Within r²SCAN, oxygen incorporated on the nitrogen sublattice adjacent to iron incorporated on the gallium sublattice in GaN (lowest-energy configuration for each charge state) (remark: not checked against measurements) is found to have a lowest eigenvalue of the elastic dipole tensor in charge state +1, with the Fermi level at the VBM (positive for lattice expansion) of -0.8 eV, a middle eigenvalue of the elastic dipole tensor, charge state +1, EF at the valence band maximum (positive for lattice expansion) of 2.8 eV and a highest principal component of the elastic dipole tensor, P_max (charge state +1, Fermi level at the valence band maximum, positive for expansion of the host) of 4.0 eV.
Yttrium incorporated on the hafnium sublattice adjacent to nitrogen incorporated on the oxygen sublattice in polar orthorhombic HfO2 (space group Pca2_1, orthorhombic) (lowest-energy configuration for each charge state) was studied in HSE06 (remark: not checked against measurements), where its P_min (q = 0), lowest principal value of the elastic dipole tensor Pij (P > 0 for expansion) equals 5.1 eV, its intermediate eigenvalue of the elastic dipole tensor in charge state 0 (positive for lattice expansion) equals 16.9 eV and its highest principal component of the elastic dipole tensor, P_max (charge state 0, positive for expansion of the host) equals 22.9 eV.
B on C's site next to Mg on Si's site in 4H-SiC (space group P63mc) (in its lowest form at each charge) was studied in DD-r2SCAN (remark: not checked against measurements), where its lowest eigenvalue of the elastic dipole tensor in charge state -1, with the Fermi level at the VBM (positive for lattice expansion) equals 6.0 eV, its middle eigenvalue of the elastic dipole tensor, charge state -1, EF at the valence band maximum (positive for lattice expansion) equals 19.8 eV and its highest principal component of the elastic dipole tensor, P_max (charge state -1, Fermi level at the valence band maximum, positive for expansion of the host) equals 24.8 eV.
A substitutional nitrogen dopant adjacent to a substitutional indium dopant in Ge (lowest-energy configuration for each charge state) was studied in HSE06, where its P_min (q = 0), lowest principal value of the elastic dipole tensor Pij (P > 0 for expansion) equals -8.0 eV, its intermediate eigenvalue of the elastic dipole tensor in charge state 0 (positive for lattice expansion) equals -8.0 eV and its highest principal component of the elastic dipole tensor, P_max (charge state 0, positive for expansion of the host) equals -6.5 eV.
Within DD-r2SCAN, niobium incorporated on the zirconium sublattice adjacent to chlorine incorporated on the oxygen sublattice in monoclinic ZrO2 (space group P2_1/c, monoclinic) (lowest-energy configuration for each charge state) (remark: the supercell may bias an open shell's anisotropy; not checked against measurements) is found to have a P_min (q = 0), lowest principal value of the elastic dipole tensor Pij (P > 0 for expansion) of -3.4 eV, an intermediate eigenvalue of the elastic dipole tensor in charge state 0 (positive for lattice expansion) of 4.0 eV and a highest principal component of the elastic dipole tensor, P_max (charge state 0, positive for expansion of the host) of 18.7 eV.
Within HSE06, a vacant aluminum site adjacent to germanium incorporated on the aluminum sublattice in corundum (Al2O3) (lowest-energy configuration for each charge state) (remark: the spin is unsure; the supercell may bias an open shell's anisotropy; not checked against measurements) is found to have a P_min (q = 0), lowest principal value of the elastic dipole tensor Pij (P > 0 for expansion) of 4.2 eV, an intermediate eigenvalue of the elastic dipole tensor in charge state 0 (positive for lattice expansion) of 6.6 eV and a highest principal component of the elastic dipole tensor, P_max (charge state 0, positive for expansion of the host) of 9.9 eV.
A vacant germanium site adjacent to niobium incorporated on the germanium sublattice in tetragonal GeO2 (in the energetically most favorable arrangement on its migration route) was studied in HSE06 (remark: a rival form or path lies close; not checked against measurements), where its lowest eigenvalue of the elastic dipole tensor in charge state -3, with the Fermi level at the VBM (positive for lattice expansion) equals 12.4 eV, its middle eigenvalue of the elastic dipole tensor, charge state -3, EF at the valence band maximum (positive for lattice expansion) equals 23.7 eV and its highest principal component of the elastic dipole tensor, P_max (charge state -3, Fermi level at the valence band maximum, positive for expansion of the host) equals 26.3 eV.
Ga on Al's site next to interstitial N in wurtzite AlN (space group P63mc) (in its lowest form at each charge) was studied in DD-r2SCAN (remark: not checked against measurements), where its lowest eigenvalue of the elastic dipole tensor in charge state +3, with the Fermi level at the VBM (positive for lattice expansion) equals 13.2 eV, its middle eigenvalue of the elastic dipole tensor, charge state +3, EF at the valence band maximum (positive for lattice expansion) equals 14.2 eV and its highest principal component of the elastic dipole tensor, P_max (charge state +3, Fermi level at the valence band maximum, positive for expansion of the host) equals 36.9 eV.